Formula; Case; Functional; Remark; Result
bare (110) face of molybdenum; "reaction MoCp2H2 → C10H11Mo* + H* (by C-H scission; MoCp2H2 = bis(cyclopentadienyl)dihydridomolybdenum) at a full inhibitor layer of acetylacetone (enol) (bound by Hacac → C5H7O2* + ½ H2; 3.3 per nm²), 1.54 nm² cell, gas at 10 Pa"; transition-state theory on rev-vdW-DF2//r2SCAN+rVV10; "not checked against measurements; a higher saddle may lie on the way; a product has no bond to the surface, and might desorb; with estimated vibrations"; log10 of the backward rate constant (s⁻¹) at 250 °C -5.2
amorphous HfO2 with 6.7 OH/nm²; "reaction [C4H4N]* + HfCl4 → Cl* + [C4H4N]HfCl3 at a full inhibitor layer of pyrrole (bound by pyrrole + OH* → C4H4N* + H2O; 3.3 per nm²), less one molecule per cell,, 1.19 nm² cell, gas at 10 Pa"; transition-state theory on r2SCAN+rVV10; "not checked against measurements; from a constrained structure, not a true saddle; in the adsorbed product the ligand only bridges to the surface; one patch of a glass that a learned potential made; the products lie above the transition state; with estimated vibrations"; log10 of the backward rate constant (s⁻¹) at 250 °C 11.1
bare (110) face of tungsten; "reaction MoCl5 → MoCl4* + Cl* at a full inhibitor layer of (dimethylamino)trimethylsilane (bound by SiMe3(NMe2) → SiC5H14N* + ½ H2; 2.0 per nm²), 1.48 nm² cell, gas at 10 Pa"; transition-state theory on rev-vdW-DF2//r2SCAN+rVV10; "not checked against measurements; from a constrained structure, not a true saddle; the inhibitors move aside, over an unknown barrier; with estimated vibrations"; log10 of the backward rate constant (s⁻¹) at 400 °C 11.8
a-Si3N4 slab terminated by NH2 (4.3 nm⁻²) and NH (4.3 nm⁻²); "reaction N-H* + Hf(OtBu)4 → N-Hf(OtBu)3* + tBuOH (Hf(OtBu)4 = tetrakis(tert-butoxo)hafnium) at a full inhibitor layer of acetic acid (bound by AcOH + NH2* → C2H3O2* + NH3; 4.3 per nm²), less one molecule per cell,, 1.16 nm² cell, gas at 10 Pa"; transition-state theory on optB88-vdW//r2SCAN+rVV10; "not checked against measurements; its edge-sharing tetrahedra may be unusually reactive; one patch of a glass that a learned potential made; the slab has a lower form; with estimated vibrations"; "log10 of the backward rate constant (s⁻¹) at 250 °C 10.1; log10 of the reactive sticking coefficient at 250 °C -18.2"